With transition-state theory on HSE06-D3(BJ)//r²SCAN+rVV10, we obtain for bis(ethylcyclopentadienyl)ruthenium adsorbed on a full inhibitor layer of acetylacetone (enol) (bound by Hacac + OH* → C5H7O2* + H2O; 3.3 per nm²) on amorphous HfO₂ surface with an OH density of 6.7 nm⁻² (supercell area 1.19 nm², p_gas = 10 Pa) (remark: not checked against measurements; crowded by its periodic images; one patch of a glass that a learned potential made; with estimated vibrations) a log10 of the equilibrium fractional coverage by the intact molecule, ignoring reactions (250 °C) of -6.9.
With ωB97X-D3(BJ), we obtain for gaseous Co(SiCl3)(CO)2 (name: dicarbonyl(trichlorosilyl)cobalt) (remark: a ground state's spin is unsure) a Hirshfeld charge on the Co atom of 0.07 e, a Hirshfeld charge on the trichlorosilyl ligand of -0.22 e, a least positive Hirshfeld charge on one carbonyl ligand of 0.07 e, a most positive Hirshfeld charge on one carbonyl ligand of 0.08 e, a Hirshfeld spin population on the Co atom of 1.87 and a Hirshfeld spin population on the trichlorosilyl ligand of 0.11.
Calculations on an In atom (with a share of the trapped electrons; neighbours O at 2.13, 2.23, 2.29, 2.31 and 2.50 Å; nearest metal In at 2.98 Å; 1.99 Å from the defect) at an O vacancy (charge 0; the missing O was bonded to 2 In, 1 Ga and 1 Zn; nearest metals In at 1.6 Å, In at 2.0 Å, Zn at 2.5 Å, Ga at 2.8 Å and Zn at 3.6 Å) in amorphous indium gallium zinc oxide with an atomic ratio of In:Ga:Zn = 5:1:3 with HSE06 on r²SCAN geometries (remark: such values missed their lab check, which had only other elements; a learned potential made the glass) yield a quadrupole coupling C_Q of ¹¹⁵In of 172 MHz and a field-gradient asymmetry η of 0.44.
Calculations on the surface reaction SiICH₃_ads → CH₃_ads + SiI_ads on tetragonal MoSi₂(112), Si termination with harmonic transition-state theory on optB88-vdW//rev-vdW-DF2 (remark: the same calculation in rev-vdW-DF2 missed its lab check on barriers; the surface itself rearranges) yield a log10 of the forward rate constant in s⁻¹ (200 °C) of -0.8, a log10 of the forward rate constant in s⁻¹ (300 °C) of 1.5, a log10 of the forward rate constant in s⁻¹ (400 °C) of 3.2 and a log10 of the backward rate constant in s⁻¹ (300 °C, per site at unit coverages) of 0.5.
With r²SCAN+rVV10, we obtain for HBr on mono-Cl-terminated Si(100)-(2×1), both dimer atoms carrying one Cl each (molecularly adsorbed at 0.85 per nm²) (remark: not checked against measurements) an adsorption energy (negative if bound) of -0.17 eV.
With ωB97M-V//r²SCAN+rVV10, we obtain for the vacancy left by removing a top Al atom (originally bonded to 5 F) and 3 F on (112̄0)-oriented α-AlF₃ (simulation cell with a 1.39 nm² cross-section parallel to the surface) (remark: not checked against measurements) a change in energy once the other metal atoms can change sites of -0.92 eV.
Calculations on the reaction [C4H7O]* + Ru(tmm)(CO)3 → [C4H7O]Ru(tmm)(CO)2* + CO (Ru(tmm)(CO)3 = tricarbonyl(trimethylenemethane)ruthenium) at a full inhibitor layer of butanal (bound by butanal → C4H7O* + ½ H2; 4.0 per nm²) on bare W(110) surface (supercell area 1.48 nm², p_gas = 10 Pa) with transition-state theory on optB88-vdW//r²SCAN+rVV10 (remark: not checked against measurements; from a constrained structure, not a true saddle; with estimated vibrations) yield a log10 of the rate constant of the reaction from the adsorbed state in s⁻¹ (250 °C) of -17.7.
Calculations on CH3C(C)CHC(C)CH3 adsorbed on Ru(0001) precovered with 9.8 O per nm² (1.02 nm² cell) with rev-vdW-DF2 (remark: this method missed its lab check on clean surfaces) yield a formation energy (against CH4(g) and H2(g)) of 6.06 eV and a change in adsorption energy from the clean surface (positive if weaker) of 1.42 eV.
Calculations on the metal with the most spin at interstitial H (charge 0; with a neutral H atom or a hole on O) in low-density a-InGaZnO₄ model with ρ = 5.53 g·cm⁻³ with r²SCAN (remark: a learned potential made the glass; the isotropic part lacks core polarization; such forms are almost never the stable ones; most sites ionize in HSE06) yield an isotropic ⁶⁷Zn hyperfine coupling (mean over 9 sites where that is Zn) of -48.0 MHz, an isotropic ⁶⁷Zn hyperfine coupling (lowest of 9 sites where that is Zn) of -72.0 MHz, an isotropic ⁶⁷Zn hyperfine coupling (highest of 9 sites where that is Zn) of -7.0 MHz and a scatter (1σ) of the isotropic ⁶⁷Zn hyperfine coupling (over 9 sites where that is Zn) of 21 MHz.
Calculations on SiBr2Cl adsorbed on Si-terminated NbSi2(10-12) with rev-vdW-DF2 (remark: some starts fell apart, so it may be short-lived) yield a net Bader charge on the adsorbate of -0.52 e, a work function change on adsorption (one adsorbate per 1.53 nm²) of 0.23 eV and a highest harmonic wavenumber of the adsorbate of 476 cm-1.
Calculations on nitrogen substituting for oxygen in amorphous indium gallium zinc oxide (In:Ga:Zn = 5:1:6) (threefold O site in the pristine host, with Ga at 1.82 Å, Zn at 1.85 Å and In at 2.06 Å) with DD-PBE0 (remark: a learned potential made the glass; not checked against measurements, and a related check on crystals missed; a single hole may be bound too weakly; one site in one model) yield a transition level below conduction band (+1/0) of 0.69 eV, a transition level below conduction band (0/-1) of 0.87 eV, a transition level above valence band (+1/0) of 2.03 eV and a transition level above valence band (0/-1) of 1.84 eV.
With B2GP-PLYP-D3(BJ)//ωB97X-D3(BJ), we obtain for the gas-phase dissociation Ti(OMe) → Ti + OCH3 (remark: not checked against measurements; a ground state's spin is unsure) a bond dissociation energy at 0 K of 3.84 eV.